(1 0 0) Ge₃IrLa surface [I4mm], 6.7-Å-thick slab by DFT (PBE) → workfunction 4.02 eV